Simulation summary

compound  symmetry  system  functional  remark  energy of substitution [eV]
Ni3 Ru1 Ti4  P4/mmm, no. 123  cobalt incorporated on the nickel sublattice (Co(Ni)) (site 2 of 3), 1 out of 12  r²SCAN  doubtful: the cells may be in different spin or electronic states, so their differences needn't come from the stated change  -0.22
Bi1 F6 Rh1  R-3, no. 148  antimony incorporated on the bismuth sublattice (Sb(Bi)), 1 out of 4  GGA-PBEsol  -  0.60
C8 Hf1 Ta3 V4  Pm, no. 6  molybdenum incorporated on the vanadium sublattice (Mo(V)) (site 2 of 4), 1 out of 8  r²SCAN  -  1.13
La1 P1 Pd5  P4/mmm, no. 123  selenium incorporated on the phosphorus sublattice (Se(P)), 1 out of 4  r2SCAN+rVV10  -  1.04
Ba3 Nb2 O9 Sr1  P-3m1, no. 164  cesium incorporated on the barium sublattice (Cs(Ba)) (12-fold site), 1 out of 9  BEEF-vdW  doubtful: it includes the strain energy of another functional's geometry  4.79
Na3TeF  R-3m  Se substituting for Te, 1 in 7  r²SCAN  -  -0.27
ordered Sn0.5Ge0.5Se0.25Te0.75  R3m, no. 160  gold incorporated on the germanium sublattice (Au(Ge)) (next to 3 Se and 3 Te), 1 out of 8  rev-vdW-DF2  -  1.02
C4 Mo1 Si1 Ti2  P3m1, no. 156  antimony incorporated on the silicon sublattice (Sb(Si)) (site 1 of 2), 1 out of 6  HSE  -  2.06